Calculated properties

At the r²SCAN level, amorphous hafnium oxide with a NiW metal gate (remark: a learned potential made the glass; this method failed a lab check: effective work function on HfO₂) shows an eWF of 4.103 eV. According to r²SCAN, amorphous hafnium oxide with an Al₃Mg metal gate (remark: a learned potential made the glass; this method failed a lab check: effective work function on HfO₂) has an eWF of 3.390 eV.